{"compound": "Ti4VS8", "space_group": "R-3m", "method": "r2SCAN + SOC", "orbital moments (spins along c, V) [μB]": -0.024, "orbital moments (spins along a, V) [μB]": -0.028}
{"compound": "tetragonal Cs2AuBr4", "space_group": "P4/mmm, No. 123", "method": "r2SCAN+rVV10", "electron effective mass [electron masses]": 5.10}